- Ag2SnSeS2 (space group Cmc21): HSE06, on the structure from r²SCAN, of the electrons alone, at long wavelengths HSE06 birefringence 0.158, refractive index n (HSE06) 2.627
- MgSn2O5 (space group Cmcm): HSE06, on the structure from r²SCAN+rVV10, of the electrons alone, at long wavelengths HSE06 birefringence 0.036, refractive index n (HSE06) 1.834
- rutile (titania): HSE06, on the structure from r²SCAN, of the electrons alone, at long wavelengths HSE06 birefringence 0.207, refractive index n (HSE06) 2.458; vs lab value: size of the birefringence = 0.29 (rutile, at 589 nm, uniaxial positive), refractive index = 2.62 (rutile, smaller of the two principal indices)
- RbAg2PO4 (space group I-42m): HSE06, on the structure from r²SCAN, of the electrons alone, at long wavelengths HSE06 birefringence 0.025, refractive index n (HSE06) 1.775